Calculated properties

When a vacancy on the O sublattice complexed with a Si-for-Zr substitution in monoclinic zirconium dioxide (charge +2, at a 4-fold site of O and a 3-fold site of O, C1 symmetry, local vibrational mode: the 2nd highest of 2) is calculated with HSE06 at r²SCAN's lattice (remark: its lab check passed, but had no case like this; may lie within the host's longitudinal optical band), the harmonic wavenumber ν̃ is 838 cm⁻¹.
We ran DFT-PBEsol on w-ZnO:Cd with Cd at 8.33% of cation sites (-3% biaxially strained (0001) film, disorder represented by a single Zn44Cd4O48 SQS, concerted polarization flip through the flat-layered hexagonal structure) (remark: not checked against measurements) and found that its transition-state energy for polarization switching, relative to the initial polar state is 345.3 meV per formula unit, its energy of the switched state referenced to the as-built state, dopants staying on the same sites is 0.0 meV per formula unit and its half the switched polarization along c is 97.1 μC/cm2.
When the aqueous reaction H2O2 + H6O5Si3 (SMILES O[Si]1(O)O[SiH2]O[SiH2]O1) → Si(OH)2(OOH)(OSiH2OSiH2OH) (1 molar in pure water, molecules treated as undissociated, explicit solvent omitted) is calculated with DLPNO-CCSD(T)/CBS//B3LYP-D4 plus ωB97M-V/SMD solvation (remark: checked against only a few measurements), the Gibbs free energy change for the reaction at 25 °C is 38.7 kJ/mol.
When a C atom (in CH6AlN2; bonded to 3 H and Al) of the adsorbed product of the step O-AlMe2* + N2H4 → O-AlMe(NHNH2)* + CH4 (earlier: AlMe3 monomer binds at O-H and loses Me as CH4) on α-cristobalite SiO2(101) with 4.9 single silanols per nm² (coverage 0.61 per nm²) is calculated with HSE06 ΔSCF on r²SCAN+rVV10 geometries (remark: its lab check passed, but had no case like this; the product may have lower forms), the EB(C 1s) (adsorbate-free surface E_vac = 0, calibrated to one experimental line) is 289.38 eV.
When the gas-phase reaction TaCl5(NH3) → TaCl5 + NH3 is calculated with a collision-limit estimate on r²SCAN-D4//PBE0-D3(BJ) (remark: not checked against measurements), the log10 of the upper limit to the high-pressure-limit rate constant (s⁻¹) at 200 °C is 5.1, the log10 of the upper limit to the high-pressure-limit rate constant (s⁻¹) at 300 °C is 7.2 and the log10 of the upper limit to the high-pressure-limit rate constant (s⁻¹) at 400 °C is 8.6.
We ran r²SCAN+rVV10 on tetragonal (P42/nmc) HfO2 with Y on 6.25% of the cation sites and compensating vacancies on 1.56% of the O sites (clamped to the polar phase's (001) plane at +3% biaxial strain, in its own lowest orientation, one quasi-random Hf30Y2O63 cell) (remark: the tetragonal cell is distorted, and is tetragonal only on average) and found that its average QTAIM atomic charge of Hf is 2.73 e.
When an SnS-type monolayer of Si2STe (Si and S above, Si and Te below) (relaxed from a polar start) is calculated with DFT-r2SCAN (remark: not checked against measurements; another form is lower than the polar one), the armchair lattice constant is 4.811 angstrom, the zigzag lattice parameter azz is 3.671 angstrom, the thickness t between the top and bottom planes of atoms is 2.54 angstrom, the armchair component of the polar cation displacement is 0.728 angstrom and the electrostatic potential offset of the upper vacuum from the lower vacuum is -0.186 V.
We ran HISS on a Ni-for-Si substitution in sinoite (disilicon dinitride oxide) (total magnetic moment 3 μB for q = -1 and 2 μB for q = -2) (remark: such values missed their lab check) and found that its Franck–Condon relaxation energy in charge state -1 after a vertical transition from charge state -2 is 0.95 eV, its Huang-Rhys parameter for charge state -1, from the relaxed geometry of charge state -2 is 17, its effective phonon energy ħΩ in charge state -1, along the -1/-2 configuration coordinate is 45 meV, its Franck–Condon relaxation energy in charge state -2 after a vertical transition from charge state -1 is 0.94 eV, its Huang-Rhys parameter for charge state -2, from the relaxed geometry of charge state -1 is 18 and its effective phonon energy ħΩ in charge state -2, along the -1/-2 configuration coordinate is 44 meV.
When a shorted capacitor of polar (Pca21) HfO2 (001) between Mo(110) electrodes (8 cation planes thick, bcc Mo strained to fit the film, abrupt single-domain model, polarization counted from cubic fluorite, with 1/2 N added for each outermost cation at its top interface, polarized away from the top interface) is calculated with PBEsol on r²SCAN+rVV10 geometries (remark: not checked against measurements), the Φn(top interface) − Φn(stoichiometric top interface) is 0.00 eV.
When an O atom (bonded to 4 In; 3.77 Å from the defect) at interstitial H (charge +1; as a hydroxyl; nearest metals Ga at 2.4 Å, In at 2.8 Å, Ga at 2.8 Å, In at 3.0 Å and Ga at 3.1 Å) in a-In-Ga-O (cation ratio In:Ga = 1:2) is calculated with HSE06 on r²SCAN geometries (remark: such values missed their lab check; a learned potential made the glass), the electric quadrupole coupling constant C_Q of the O-17 nucleus is 4.64 MHz.
We ran r²SCAN+rVV10 on non-polar orthorhombic (Pbcn) HfO2 with C on 1.56% of the anion sites and compensating vacancies on 1.56% of the O sites (stress-free, Hf32CO62 cell) (remark: not checked against measurements) and found that its smallest pseudocubic lattice constant is 4.968 angstrom, its intermediate pseudocubic lattice constant is 5.160 angstrom and its longest pseudocubic lattice parameter is 5.612 angstrom.
We ran rev-vdW-DF2//r²SCAN+rVV10 on the etch step *Zn + *OH + HF(g) + HF(g) → *Zn-F + HF(g) + H2O(g) (HF turning OH into H2O, with a second HF as the proton's relay) on hydroxylated w-ZnO(0001), bridging OH 5.6 nm⁻² (in-plane cell area of 1.08 nm²) (remark: not checked against measurements; the polar slab has an unscreened field) and found that its E(separated products) − E(separated reactants) is -0.37 eV and its reaction energy ΔE at the most favourable site found (isolated reactants to isolated products) is -0.47 eV.
We ran r²SCAN+rVV10 on the reaction HF(g) → HF(surface, split or whole) on fluorinated TiO2(anatase)(001), 4.7 nm⁻² terminal F, loaded with 6.2 nm⁻² HF (cell area 1.28 nm²) (remark: not checked against measurements; a rebuilt layer, which a real surface needn't reach) and found that its average reaction energy from zero to this coverage is -1.26 eV and its avg. reaction energy, initial coverage 4.7 nm⁻², final coverage as stated is -1.15 eV.
We ran r²SCAN+rVV10 on rutile TiO2 with 1 Dy for Ti and 1 Ta for Ti in 16 formula units (lowest arrangement found, stress-free, space group Cm) (remark: not checked against measurements; the rutile cell can't hold a distortion that may lower it) and found that its ECoN(Dy) is 6, its maximum Dy displacement from the ideal position is 0.22 angstrom, its average length of the bonds to tantalum is 1.979 angstrom, its minimum bond length around Ta is 1.934 angstrom, its ECoN(Ta) is 6 and its maximum Ta displacement from the ideal position is 0.05 angstrom.
When a N-on-B antisite in h-boron nitride (space group No. 194) (at the measured lattice, charge +1, spin 1/2, about D3h symmetry, nucleus: B with 3 N at 1.44 to 1.46 Å, 4.35 Å from the atom with the most spin, mean of 3 alike) is calculated with PBEsol on HSE06 geometries, the ¹¹B isotropic HFCC is -0.95 MHz, the axial part b of the boron-11 hyperfine tensor (where A∥ = a + 2b) is 0.30 MHz, the boron-11 quadrupole coupling constant (QCC) is 3.42 MHz and the N↑ − N↓ in the atom's Voronoi cell is 0.003 electrons.
When a C atom (in C6H17HfN2O; bonded to 2 H, N and C; 1.1 Å below the adsorbate-free surface's top heavy atom) of the adsorbed product of the step O-Hf(NEtMe)3* + H2O → O-Hf(NEtMe)2(OH)* + HNEtMe (earlier: Hf(NEtMe)4 binds at O-H and loses NEtMe as HNEtMe) on amorphous HfO2 with 6.7 OH per nm² (coverage 0.84 per nm²) is calculated with r²SCAN+rVV10 (remark: one small patch, and a learned potential made the glass; the product may have lower forms), the bond length d(C-H) is 1.10 angstrom, the bond length d(C-N) is 1.46 angstrom and the bonded C–C distance is 1.53 angstrom.
When monoclinic (P21/c) HfO2 with Al on 3.12% and Sc on 3.12% of cation sites and compensating vacancies on 1.56% of O sites (fully relaxed Hf30AlScO63 supercell, one special quasi-random structure) is calculated with DFT-PBEsol (remark: not checked against measurements), the ⟨ε∞⟩ is 4.89.
We ran DD-PBE0 on HSE06 geometries on an Y-for-Zr substitution complexed with a Ga-for-Hf substitution in HZO (space group No. 7) (polar orthorhombic phase, Hf and Zr in alternate (001) planes, charge -1, spin 1/2, about C1 symmetry, nucleus: Zr with 7 O at 2.00 to 2.30 Å, 3.15 Å from the atom with the most spin) (remark: this charge is never the stable one; the isotropic part lacks core polarization) and found that its ⁹¹Zr anisotropic hyperfine coupling constant b (A∥ = a + 2b) is -0.12 MHz.
We ran r²SCAN+rVV10 on RuCp2 adsorbed on bare C54-TiSi2(001) (undissociated, 0.64 molecules/nm²) (remark: partly dissociated, with a bond stretched by over 18%; the thin slab distorts; the surface is metastable, as it has a lower form; a bond of the surface opens) and found that its shortest C-Si bond length between adsorbate and surface is 1.97 angstrom and its largest change in C-C bond length on adsorption is 0.103 angstrom.
When a N-for-O substitution in bixbyite indium(III) oxide (total magnetic moment 0 μB for q = +5 and 1 μB for q = +4) is calculated with DD-r²SCAN (remark: it has rearranged away from the named sites; an unsure charge correction; the same atoms are lower as another defect; the host itself traps this carrier about as well), the trap level Et − Ev (5+/4+) is 0.47 eV and the trap depth Ec − Et (5+/4+) is 3.05 eV.
We ran rev-vdW-DF2 on Co(iPr-amd)2 adsorbed on Co/Si-terminated CoSi(100) precovered with 2.6 CH3 per nm² (1.56 nm² cell, iPr-amd: N,N'-diisopropylacetamidinate) (remark: a bond is so stretched that an adsorbate may be little more than its pieces) and found that its net charge of the adsorbed species by Bader analysis is -1.09 e, its work function shift upon adsorption is -0.94 eV and its highest harmonic wavenumber of the adsorbate is 3130 cm⁻¹.
When an O atom (neighbours Ga at 1.89 Å (which has 4 O), Ga at 1.90 Å (4 O), Ga at 2.02 Å (5 O), Ga at 2.05 Å (5 O); 3.69 Å from the defect) at an O vacancy (charge +2; the missing O was bonded to 3 Ga; nearest metals Ga at 1.8 Å, Ga at 1.9 Å, Ga at 2.6 Å, Ga at 3.2 Å and Ga at 3.3 Å) in a-Ga-Zn-O (cation ratio Ga:Zn = 5:1) (spectrum broadened by 1 eV, photon energies calibrated using the experimental ZnO peak) is calculated with LAK with a full core hole on r²SCAN geometries (remark: not checked against measurements; a learned potential made the glass; includes a lasting rearrangement of the glass), the absolute height of the 1st of 3 peaks in the oxygen K-edge absorption spectrum is 1.39 Mb, the X-ray absorption cross-section σ at the 2nd of 3 O K-edge peaks is 0.93 Mb and the O K-edge XANES peak cross-section (peak 3 of 3) is 0.60 Mb.
We ran HSE06 on r²SCAN geometries on a Ga atom (bonded to 4 O; 2.90 Å from the defect) at interstitial H (charge -1; as a hydroxyl; nearest metals Ga at 2.4 Å, Ga at 2.4 Å, In at 2.8 Å, Ga at 2.9 Å and Ga at 3.0 Å) in a-InGaZnO (In:Ga:Zn = 1:2:1) (remark: such values missed their lab check; a learned potential made the glass; it may ionize in a larger cell; metals trap two of the electrons, and in HSE06 such forms are almost never as stable as charge +1; includes a lasting rearrangement of the glass) and found that its ⁷¹Ga NMR quadrupolar coupling parameter C_Q is 22.0 MHz.
We ran HISS on C on Si's site next to a vacancy of N in beta-Si3N4 (space group P63/m) (on the N site with 3 Si neighbours at a mean 1.74 Å, net spin 1 μB at charge 0 and 0 μB at charge -1, in a metastable form at charge 0) (remark: such values missed their lab check) and found that its Franck–Condon relaxation energy in charge state 0 after a vertical transition from charge state -1 is 1.23 eV, its Huang-Rhys parameter for charge state 0, from the relaxed geometry of charge state -1 is 16, its effective phonon energy ħΩ in charge state 0, along the 0/-1 configuration coordinate is 70 meV, its Franck–Condon relaxation energy in charge state -1 after a vertical transition from charge state 0 is 1.07 eV, its Huang-Rhys parameter for charge state -1, from the relaxed geometry of charge state 0 is 13 and its effective phonon energy ħΩ in charge state -1, along the 0/-1 configuration coordinate is 77 meV.